Calculated properties

rev-vdW-DF2 run on atomic F on the stepped Mo(321) surface, 1.8 F atoms/nm², most stable site finished: F height above the topmost atoms of the clean surface = 1.64 Å, F–Mo nearest-neighbour distance = 2.11 Å, Bader net atomic charge Q(F) = -0.70 e
rev-vdW-DF2 run on Si-terminated (112) slab of tetragonal MoSi2 with F substituted at one Si site 2.5 Å below the surface finished: F height above the topmost atoms of the clean surface = -2.87 Å, off-site relaxation distance of fluorine = 0.55 Å, F–Mo nearest-neighbour distance = 2.15 Å, F–Si nearest-neighbour distance = 2.45 Å, Bader net atomic charge Q(F) = -0.76 e, largest host-lattice atomic displacement u_max = 0.52 Å